Compound & Symmetry & Theory & Density of states within about 0.4 eV of the Fermi level [states/eV per atom] \\
\hline
MgPd$_2$Ga & P4/mmm & GGA-PBEsol & 0.402 \\